DFT-HSE06 gives AlIn3As2Sb2 (P-4m2, tetragonal) a calculated smallest direct gap of 0.558 eV.
DFT (LDA) gives TiHf2TaO8 (C222) (remark: not the ground state) a net moment of 0.1 μB/atom.
DFT-HSE06 predicts that CsHgTlCl6 (P312) (+3% uniaxial strain along [11-20]) has a mean electron mass of 0.84 m_e.
SOGGA predicts that ordered Hg0.4Cd0.6Te (R3m, rhombohedral) has an energy of formation of -0.2 eV/atom.